Calculated properties

- ZnSe in P4/nmm, no. 129: r2SCAN+rVV10 theoretical band gap 1.97 eV [experiment: ZnSe (cubic, F-43m): band gap = 2.6 eV]